the reaction SiH3N(CH3)2* → N(CH3)2* + SiH3* on Si-terminated CoSi2(111) precovered with 6.3 CH2CHCH2 per nm², 1.12 nm² cell | rev-vdW-DF2 (remark: the barrier may be too high, as the path starts above the reactants' lowest state; the surface itself rearranges; the layer rearranges into a higher form than its reference, and a lower one may exist; the search may have missed a lower arrangement of the layer; the barrier may be too low, as DFT didn't follow the whole path; a lower path may have been missed) | dTS(N-Si), breaking bond 2.32 angstrom | TS imaginary mode frequency with a frozen slab (absolute value) 85 cm^-1 | q_Bader(ads) at the TS -0.36 e | change in forward activation energy on including zero-point energy 0.10 eV
alpha-GaN, P-P pair (P_N–P_N), q = +1, S = 1/2, approximate Cs symmetry | PBEsol on HSE06 geometries (remark: this charge is never the stable one) | sum of Ga atomic spin populations 0.17 electrons | sum of N atomic spin populations 0.35 electrons | sum of P atomic spin populations 0.48 electrons
Hf(NMe2)4 adsorbed on GaAs(100)-(2×2), ending in As dimers with one H each, adsorbed as the whole molecule, 0.78 per square nanometre | r²SCAN+rVV10 | surface distortion energy 0.02 eV | adsorbate deformation energy 0.38 eV | adsorbate-surface interaction energy E_int at the adsorbed geometry -1.28 eV | nonlocal dispersion contribution to the adsorption energy -0.72 eV
cubic diamond (C), O-Al pair (O_C–Al_C), charge -2, spin 1/2, about C1 symmetry, nucleus: C with 4 C at 1.53 to 1.55 Å, 2.31 Å from the atom with the most spin | r²SCAN on HSE06 geometries | spin-up minus spin-down electron count in the atom's Voronoi cell 0.046 electrons
amorphous HfO2 with 6.7 OH per nm², N atom (bonded to H, and to O and 2 Hf of the surface) of intact adsorbed NH, coverage 0.84 per nm² | PBEsol ΔSCF on r²SCAN+rVV10 geometries (remark: not checked against measurements; one small patch, and a learned potential made the glass; a bond of the surface opens) | N 1s BE shift from N with 3 bonded H neighbors in NH3 vapor -2.03 eV
interstitial H in amorphous Al-Sn-Zn oxide (Al:Sn:Zn = 1:2:4), mean over sites | HSE06 + transition-state theory with r²SCAN prefactors (remark: a learned potential made the glass; not checked against measurements; in r2SCAN it would probably ionise first at some sites; leaves out hops that are too fast for the theory, which lowers the mean) | log10 of the jump rate in Hz at 100 °C, lowest-barrier H hop between metal neighbours, charge state -1 2.6 | log10 of the jump rate in Hz at 250 °C, lowest-barrier H hop between metal neighbours, charge state -1 5.6 | log10 of the jump rate in Hz at 400 °C, lowest-barrier H hop between metal neighbours, charge state -1 7.3
β-Si3N4(0001) terminated with 6.0 OH and 6.0 NH groups per nm², reaction O-H* + InMe3 → O-InMe2* + CH4 (first ligand exchange), lateral cell size 1.50 nm² | rev-vdW-DF2//r²SCAN+rVV10 (remark: not checked against measurements) | energy of adsorption of the unreacted species (exothermic taken as negative) -0.67 eV | reaction energy with reactants and products at infinite separation -1.49 eV | energy of reaction ΔEr at the most favourable site studied (reactants and products both separated) -1.51 eV | energy of reaction with all products still adsorbed, relative to the isolated reactants -1.67 eV | gaseous product desorption energy 0.18 eV
amorphous In-Ga-Zn-O (In:Ga:Zn = 5:1:6), Zn atom (bonded to 4 O; 3.65 Å from the defect) at an O vacancy holding one H (charge +1; as H on metal; the missing O was bonded to 2 In and 2 Zn; nearest metals In at 1.8 Å, In at 2.1 Å, Zn at 2.4 Å, Zn at 2.7 Å and Zn at 2.9 Å) | DFT (r2SCAN) (remark: not checked against measurements; a learned potential made the glass; includes a lasting rearrangement of the glass; without the cell's charged background, about 0.2 eV higher per unit of positive charge; with the core hole its sign may differ) | Zn 1s binding energy shift in the initial-state approximation, relative to the Zn mean in the pristine film 0.23 eV | Zn 1s binding energy shift in the initial-state approximation, relative to the same atom without the defect 0.14 eV